DFT results

According to r²SCAN, a Ga atom (bonded to 4 O; 3.86 Å from the defect) at an O vacancy holding one H (charge -1; as H on metal; the missing O was bonded to 1 In, 1 Ga and 1 Zn; nearest metals Zn at 1.9 Å, Ga at 1.9 Å, In at 2.2 Å, Ga at 3.2 Å and In at 3.7 Å) in a-In–Ga–Zn–O with cation ratio In:Ga:Zn = 3:2:1 (remark: not checked against measurements; a learned potential made the glass; metals trap two of the electrons, and in HSE06 such forms are almost never as stable as charge +1; without the cell's charged background, about 0.2 eV higher per unit of positive charge; with the core hole its sign may differ) has an initial-state ΔBE(Ga 1s) vs. the Ga mean in the defect-free film of -0.05 eV and an initial-state contribution to the Ga 1s binding energy shift, referenced to the same atom with no defect present of -0.21 eV. At the r²SCAN level, a Ga atom (bonded to 4 O; 3.13 Å from the defect) at an O vacancy holding one H (charge +1; as H on metal; the missing O was bonded to 2 Ga; nearest metals Ga at 1.8 Å, Ga at 2.4 Å, Zn at 2.7 Å, Ga at 2.9 Å and Zn at 3.0 Å) in amorphous In-Ga-Zn oxide (In:Ga:Zn = 1:4:1) (remark: not checked against measurements; a learned potential made the glass; without the cell's charged background, about 0.2 eV higher per unit of positive charge; with the core hole its sign may differ) shows an initial-state ΔBE(Ga 1s) vs. the Ga mean in the defect-free film of 0.77 eV and an initial-state contribution to the Ga 1s binding energy shift, referenced to the same atom with no defect present of 0.07 eV. At the r²SCAN level, a Ga atom (bonded to 5 O; to 4 O without the defect; 3.47 Å from the defect) at an O vacancy (charge +2; the missing O was bonded to 3 Ga; nearest metals Ga at 1.8 Å, Ga at 2.1 Å, Ga at 2.8 Å, In at 3.1 Å and Ga at 3.5 Å) in non-crystalline In-Ga oxide of metal composition In:Ga = 1:2 (remark: not checked against measurements; a learned potential made the glass; without the cell's charged background, about 0.2 eV higher per unit of positive charge; with the core hole its sign may differ) shows an initial-state ΔBE(Ga 1s) vs. the Ga mean in the defect-free film of -0.01 eV and an initial-state contribution to the Ga 1s binding energy shift, referenced to the same atom with no defect present of 0.06 eV. According to r²SCAN, a Ga atom (neighbours O at 1.80, 1.83, 1.84 and 2.00 Å; nearest metal Ga at 2.77 Å; 2.45 Å from the defect) at an O vacancy (charge +2; the missing O was bonded to 1 In and 2 Ga; nearest metals In at 2.2 Å, Ga at 2.4 Å, Ga at 2.8 Å, In at 2.9 Å and In at 3.4 Å) in non-crystalline In-Ga oxide of metal composition In:Ga = 1:1 (remark: not checked against measurements; a learned potential made the glass; includes a lasting rearrangement of the glass; without the cell's charged background, about 0.2 eV higher per unit of positive charge; with the core hole its sign may differ) has an initial-state ΔBE(Ga 1s) vs. the Ga mean in the defect-free film of 0.43 eV and an initial-state contribution to the Ga 1s binding energy shift, referenced to the same atom with no defect present of 0.41 eV. According to r²SCAN, a Ga atom (bonded to 5 O; 3.19 Å from the defect) at interstitial H (charge -1; as a hydroxyl; nearest metals Ga at 2.3 Å, Ga at 2.5 Å, Ga at 2.6 Å, Zn at 2.6 Å and In at 2.6 Å) in amorphous In-Ga-Zn oxide (In:Ga:Zn = 2:1:2) (remark: not checked against measurements; a learned potential made the glass; metals trap two of the electrons, and in HSE06 such forms are almost never as stable as charge +1; includes a lasting rearrangement of the glass; without the cell's charged background, about 0.2 eV higher per unit of positive charge; with the core hole its sign may differ) has an initial-state ΔBE(Ga 1s) vs. the Ga mean in the defect-free film of -0.18 eV and an initial-state contribution to the Ga 1s binding energy shift, referenced to the same atom with no defect present of -0.11 eV. At the r²SCAN level, a Ga atom (bonded to 4 O; 3.90 Å from the defect) at an O vacancy with one H 3.0 Å away (charge -1; as H on metal; the missing O was bonded to 3 Ga; the metals nearest to the vacant site are Ga at 1.0 Å, Ga at 1.8 Å, Ga at 2.5 Å, Ga at 3.0 Å and Ga at 3.2 Å) in amorphous Ga2O3 (remark: not checked against measurements; a learned potential made the glass; metals trap two of the electrons; includes a lasting rearrangement of the glass; without the cell's charged background, about 0.2 eV higher per unit of positive charge; with the core hole its sign may differ) shows an initial-state ΔBE(Ga 1s) vs. the Ga mean in the defect-free film of 0.27 eV and an initial-state contribution to the Ga 1s binding energy shift, referenced to the same atom with no defect present of -0.17 eV. According to r²SCAN, a Ga atom (bonded to 4 O; 3.70 Å from the defect) at interstitial H (charge -1; as a hydroxyl; nearest metals Ga at 2.4 Å, Zn at 2.5 Å, Zn at 3.1 Å, Ga at 3.1 Å and Zn at 3.2 Å) in non-crystalline Ga-Zn oxide of metal composition Ga:Zn = 2:1 (remark: not checked against measurements; a learned potential made the glass; it may ionize in a larger cell; metals trap two of the electrons; without the cell's charged background, about 0.2 eV higher per unit of positive charge; with the core hole its sign may differ) has an initial-state ΔBE(Ga 1s) vs. the Ga mean in the defect-free film of -0.12 eV and an initial-state contribution to the Ga 1s binding energy shift, referenced to the same atom with no defect present of -0.13 eV. According to r²SCAN, a Ga atom (bonded to 5 O; 3.15 Å from the defect) at interstitial H (charge -1; as a hydroxyl; nearest metals Zn at 2.7 Å, Ga at 2.7 Å, Ga at 2.9 Å, In at 2.9 Å and Ga at 3.2 Å) in a-In–Ga–Zn–O with cation ratio In:Ga:Zn = 1:3:2 (remark: not checked against measurements; a learned potential made the glass; metals trap two of the electrons, and in HSE06 such forms are almost never as stable as charge +1; without the cell's charged background, about 0.2 eV higher per unit of positive charge; with the core hole its sign may differ) has an initial-state ΔBE(Ga 1s) vs. the Ga mean in the defect-free film of 0.21 eV and an initial-state contribution to the Ga 1s binding energy shift, referenced to the same atom with no defect present of 0.04 eV.